Simulation summary

Within r2SCAN, the (11-20) facet of AcGaF6 (R-3m) (3.6 Å thick) is found to have an ionization energy of 9.26 eV.

NbW2S3Se3 (Cm) was studied in vdW-DF (remark: doubtful: it includes the strain energy of another functional's geometry), where its energy of formation equals -0.83 eV/atom.

Ti2Rh (I4/mmm) was studied in r2SCAN, where its density of states within about 0.4 eV of the Fermi level equals 0.558 states/eV per atom.

yttrium orthotantalate (Pmn2_1) was studied in r2SCAN (remark: doubtful), where its mean electron mass equals 3.34 m_e.

The (1 0 0) facet of Rh3Pt (I4/mmm) (3.8 Å thick) was studied in BEEF-vdW, where its work function equals 5.54 eV.

Within LDA, the (110) surface of Y4AgIn (P4/mmm) (10.0 Å film) (remark: doubtful: it includes the strain energy of another functional's geometry) is found to have a surface energy of 1.14 J/m2.

Ga3AlP2Sb2 (Pmm2) was studied in r2SCAN, where its lattice constant a equals 4.097 Å, its lattice constant b equals 4.097 Å and its lattice constant c equals 11.63 Å.

The (010) surface of Ba2AgIn2 (C2/m) (10.4 Å film) was studied in r2SCAN (remark: doubtful: it includes the strain energy of another functional's geometry), where its surface energy equals 0.61 J/m2.

The (110) surface of RuCo4Ni (Amm2) (5.3 Å film) was studied in PBEsol, where its theoretical band gap equals 0.00 eV.

NbCr6Sn5Ge (P-6m2) was studied in PBEsol, where its energy of formation equals 0.14 eV/atom.

MgCu4P2 (P4_2/mnm) was studied in MACE-MPA-0 (machine-learned potential), where its volume equals 13.8 Å³/atom.

Within PET-OMAD-S (machine-learned potential), the (001) surface of Sr3MgIn (Cmcm) (11.5 Å film) is found to have a surface energy of 0.40 J/m2.